We ran HSE06 on r²SCAN geometries on an H atom (neighbours In at 1.72 Å (which has 4 O), Zn at 2.15 Å (4 O); nearest O at 2.29 and 2.68 Å) at an O vacancy holding one H (charge -1; as H on metal; the missing O was bonded to 3 In; nearest metals In at 1.6 Å, In at 1.9 Å, In at 2.1 Å, Zn at 3.0 Å and Zn at 3.3 Å) in a-InGaZnO<sub>4</sub> (low density, 4.75 g/cc) (remark: such values missed their lab check, which had only other elements; a learned potential made the glass; it may ionize in a larger cell; metals trap two of the electrons, and in HSE06 such forms are almost never as stable as charge +1) and found that its C_Q(²H) is 0.073 MHz and its quadrupolar asymmetry parameter η<sub>Q</sub> is 0.03.